| crystal | space group | system | theory | density of states within about 0.4 eV of the Fermi energy [states/eV per atom] |
|---|---|---|---|---|
| Hf2Zr5C3N4 | Cm | neutral C-on-N antisite (site 3 of 4), 42-atom cell | r²SCAN+D3(BJ)+SOC | 0.217 |